Calculated properties

compound, space group, system, functional, remark, specific surface energy [J/m^2]
Ag3Ga2, R-3, "(0001) surface, 10.7 Å film", HISS, doubtful: it includes the strain energy of another functional's geometry, 0.63
(11-20)-oriented AlCdSbSe surface, R3m, film thickness 10.8 Å, HSE06 hybrid DFT, -, 0.44
(11-20)-oriented ZnCaOS surface, P6_3mc, film thickness 7.5 Å, SevenNet-l3i5 (machine-learned potential), -, 0.70
(0 1 0)-oriented GaAgSTe surface, Cc, film thickness 12.7 Å, r2SCAN meta-GGA, -, 0.32
(11-20)-oriented Hg2Cd2MgTe5 surface, R3m, film thickness 6.9 Å, DFT-LDA, doubtful: it includes the strain energy of another functional's geometry, 0.41
Heusler NbNi2Ga, Fm-3m, "(110) surface, 8.4 Å film", DFT-LDA, doubtful: it includes the strain energy of another functional's geometry, 2.21
(11-20)-oriented InZnAuBa surface, R3m, film thickness 9.1 Å, optPBE-vdW, doubtful: it includes the strain energy of another functional's geometry, 0.60
(0 1 0)-oriented Rb2P2MnS6 surface, P2_1/c, film thickness 6.1 Å, DFT-LDA, doubtful: it includes the strain energy of another functional's geometry, 0.19
In2AlSb3, Cm, "(010) surface, 5.8 Å film", PET-OMat-S (machine-learned potential), -, 0.20
(0 1 0)-oriented Ni3PtSi4 surface, P2_1/m, film thickness 3.4 Å, PET-OMat-S (machine-learned potential), -, 1.32
(0 1 0)-oriented Cd4SSe3 surface, C2/m, film thickness 7.9 Å, r2SCAN meta-GGA, -, 0.57
(1 0 0)-oriented Mo8Ta3 surface, C2/m, film thickness 11.3 Å, r2SCAN meta-GGA, -, 3.66